Calculated properties

YZrPt2 in Amm2 | SevenNet-0 (machine-learned potential) | lowest optical-branch frequency at the BZ center (negative for an imaginary mode) 42.89 cm⁻¹
Ta3Si in P42/n | PET-OMAD-S (machine-learned potential) | cell volume per atom 16.5 Å³/atom